When a surface Mo atom (bonded to O and 10 Mo, and to C of the adsorbate; 1.1 Å below the adsorbate-free surface's top heavy atom; one of 2 alike) beside reacted AlMe2Cl (split into CH3AlCl (on Mo and O) and CH3 (on Mo)) on 0.5 ML O(3-fold hollow)/Mo(110)-(2×1) (adsorbate coverage of 0.89 per nm²) is calculated with r2SCAN ΔSCF on r2SCAN+rVV10 geometries (remark: its lab check passed, but had no case like this; other products may be lower), the Mo 3d5/2 core-electron binding energy (CEBE) from EF on a scale anchored to one measured line is 227.98 eV, the Mo 3d5/2 core-level shift with respect to the substrate line is 0.09 eV, the initial-state part of BE(Mo 3d5/2) − BE(substrate Mo 3d5/2) is 0.28 eV and the final-state component of the Mo 3d5/2 CLS (referenced to the substrate line) is -0.19 eV.